Computed values

| Crystal | Symmetry | System | Method | Remark | Result |
|---|---|---|---|---|---|
| clean m-ZrO$_{2}$($\bar{1}$11) | - | etch step *OH + *OH → *O + H2O(g) (H2O forming from OH and a neighbouring OH; once the site has reacted with 2 HF), 1.33 nm² cell | ωB97M-V//r2SCAN+rVV10 | not checked against measurements; the initial surface may have a lower form | activation energy E$_{a}$ 1.70 eV; reverse activation energy from the adsorbed products 0.59 eV |
| the gas-phase protolysis Al(C2H5)I2 + HI → AlI3 + C2H6 | - | - | PW6B95-D3(BJ)//ωB97X-D3(BJ) | the same calculation in ωB97M-V missed its lab check on activation energies | enthalpy of the singlet transition state relative to the separated reactants at 298 K 9.2 kJ/mol |
| Si2H6 adsorbed on Si-terminated Mo3Si(110) precovered with 3.7 N(CH3)2 per nm² | - | 1.35 nm² cell | RPBE//rev-vdW-DF2 | the same calculation in rev-vdW-DF2 missed its lab check on clean surfaces; the layer rearranges into a higher form than its reference, and a lower one may exist; an adsorbate has partly split; an adsorbed state may be short-lived; the search may have missed a lower arrangement of the layer | chemisorption or physisorption energy (negative if bound) -0.39 eV; change in adsorption energy relative to the clean surface (positive = weaker binding) 0.43 eV |
| cubic GaP | F$\bar{4}$3m | recoil event initiated on the gallium sublattice, bonded to 4 P, 144-atom cell at 0 K, kicked about 3° off [100], 53° from pointing at a bonded neighbour, on a line that passes 1.8 Å from the P atom 4.2 Å ahead, one trajectory after a recoil of 18.8 eV | r2SCAN | not checked against measurements | max. PE over trajectory frames (perfect lattice taken as zero) 13.94 eV |
| a-In-Zn-O (cation ratio In:Zn = 5:1) | - | O atom (bonded to 4 In; 2.62 Å from the defect) at an O vacancy holding two H (charge 0; as two H on metals; the missing O was bonded to 2 In and 1 Zn; nearest metals Zn at 1.9 Å, In at 2.2 Å, In at 2.4 Å, Zn at 3.2 Å and In at 3.4 Å) | r2SCAN | not checked against measurements; a learned potential made the glass; the structure isn't a minimum in HSE06; with the core hole its sign may differ | O 1s binding energy shift without final-state effects, relative to the O average in the defect-free film -0.27 eV; initial-state oxygen 1s core-electron binding energy minus that of the same atom without the defect -0.41 eV |
| RhCl(PF3)2 adsorbed on Rh(111) precovered with 5.1 O per nm² | - | 1.57 nm² cell | r2SCAN+rVV10//rev-vdW-DF2 | the same calculation in rev-vdW-DF2 missed its lab check on clean surfaces; the slab's lower magnetic state isn't used | chemisorption or physisorption energy (negative if bound) -3.09 eV |
| β-Si$_{3}$N$_{4}$ | - | $\mathrm{V_{N}}$–$\mathrm{H_{i}}$ complex, on the N site with 3 Si neighbours at a mean 1.73 Å, net spin 0 μB at charge 0 and 1 μB at charge -1, in a metastable form at charge -1 | HISS | one charge is never the lowest (negative U); such values missed their lab check | vertical transition energy for radiative electron capture, initial charge state 0 0.33 eV; vertical optical transition energy for electron ionization at q = -1 2.17 eV; vertical PL energy, valence band hole captured by the defect at q = -1 4.46 eV; vertical photoionization energy for hole emission from charge state 0 6.29 eV |
| β-Ga2O3 | C2/m | Os on Ga's site, charge +1, spin 1, on the Ga site with 6 O at a mean 2.00 Å, about Cs symmetry, nucleus: Os with 6 O at 1.96 to 2.06 Å, part of the defect and with the most spin | r2SCAN on HSE06 geometries | transition-metal guests' couplings missed their lab check; the orbital term is left out, and may be large; the isotropic part lacks core polarization; in a test radical the isotropic part was over 25% off the all-electron value | ¹⁸⁹Os anisotropic hyperfine parameter b (A$_{∥}$ = a + 2b) 38.8 MHz |
| otherwise clean GaAs(110), strained by +3.0% in its plane | - | reaction CH3* + H* → CH4(g) (recombinative desorption) at two bonded surface atoms (Ga-CH3 and As-H), 1.44 nm² cell | transition-state theory on ωB97M-V//r2SCAN+rVV10 | r2SCAN+rVV10 missed its lab check on barriers; a higher saddle may lie on the way | lg(k/s⁻¹) at 400 °C -0.6; lg(k/s⁻¹) at 550 °C 1.9; lg(k/s⁻¹) at 700 °C 3.6 |
| wurtzite GaN | P6$_{3}$mc | $\mathrm{Cd_{Ga}}$–$\mathrm{Mg_{Ga}}$ complex, charge 0, spin 1, about Cs symmetry, nucleus: Ga with 4 N at 1.92 to 1.94 Å, 1.92 Å from the atom with the most spin, mean of 2 alike | HSE06 | the isotropic part lacks core polarization | isotropic hf interaction constant a of ⁶⁹Ga -50.1 MHz; ⁶⁹Ga anisotropic hyperfine parameter b (A∥ = a + 2b) -0.59 MHz |
| regular Hf-O bond near the interface of HfO$_{2}$ on Si(001) | - | 1.7 Å into the amorphous HfO2 from interface 1, the upper (001) face of Si against HfO2, total charge 0, reaction: among the atoms of Hf-O + HF, a step that breaks Si-O, O-Hf, O-H and Hf-F and forms Si-F, O-H and O-Hf | r2SCAN+rVV10 | one path at one site in one model; a more direct path may be much lower; an end point may not be fully relaxed; not checked against measurements | forward reaction barrier 2.40 eV; reverse energy barrier 0.89 eV |
| hexagonal GeO$_{2}$ | - | $\mathrm{H_{i}}$–$\mathrm{H_{i}}$ complex, charge +1, spin 1/2, about C1 symmetry, nucleus: Ge with 4 O at 1.74 to 2.19 Å, with the most spin | PBEsol on HSE06 geometries | this charge is never the stable one; the isotropic part lacks core polarization | isotropic component of the germanium-73 hyperfine tensor -800 MHz; b(⁷³Ge) (hyperfine tensor with A∥ = a + 2b) -11.3 MHz |
| [Ba(C$_{4}$H$_{5}$O$_{6}$)(H$_{2}$O)$_{8}$]⁺ in aqueous solution | - | tricapped trigonal prismatic, singlet, ligand bound by 1 carboxyl O, protonated at alcohol O ×2 and carboxyl O; ligand, in any protonation state: L-tartrate | B3LYP-D4/C-PCM with 12 explicit outer waters | - | mean length of the Ba–O bonds to the ligand's carboxyl donors 2.813 Å; mean Ba–O(H2O) bond length 2.907 Å; number of hydrogen bonds accepted from the solute by outer-shell water molecules 13; number of HOH···solute hydrogen bonds from the outer waters 8 |
| a-SiC:H with 42 at.% H (modeled as Si$_{40}$C$_{44}$H$_{60}$) | - | reaction Si-CH3 + H2S → Si-SH + CH4 of one molecule with one Si-CH3 bond, at one 1.87 Å bond picked for a low transition state, with the attacked Si bonded to 1 H and 3 C, and the leaving C to 3 H and 1 Si at angles of 107°, 112° and 114° to the bond | r2SCAN+rVV10 | the glass is a bond-switching model | zero-point energy correction to the pre-reaction complex energy (relative to the free gas and the empty glass) 0.09 eV; zero-point energy (ZPE) contribution to the transition state energy, referenced to the isolated molecule and the empty glass 0.05 eV; vibrational zero-point term in the reaction energy (starting from the free molecule and the gas-free glass, ending with the by-product as free gas) 0.07 eV |
| the gas-phase protolysis Ta(CH3O)(CH3)3Cl + CH3OH → Ta(CH3O)2(CH3)3 + HCl | - | - | transition-state theory with Eckart tunneling on PBE0-D3(BJ)//ωB97X-D3(BJ) | the same calculation in ωB97M-V missed its lab check on rates | log10 of the bimolecular rate constant in cm³/(molecule·s) at 100 °C (high-pressure limit) -16.7; log10 of the bimolecular rate constant in cm³/(molecule·s) at 200 °C (high-pressure limit) -16.3; log10 of the bimolecular rate constant in cm³/(molecule·s) at 300 °C (high-pressure limit) -15.9; log10 of the bimolecular rate constant in cm³/(molecule·s) at 400 °C (high-pressure limit) -15.6 |
| amorphous mixed oxide of indium, gallium and zinc in the atomic proportions 5:1:3 | - | O atom (bonded to 3 In and 1 Zn at 2.08 to 2.29 Å), defect-free, quenched sample 5 | r2SCAN | such values missed their lab check; a learned potential made the glass | electric quadrupole coupling constant C_Q of the O-17 nucleus 3.35 MHz; asymmetry parameter η of the electric field gradient tensor 0.52 |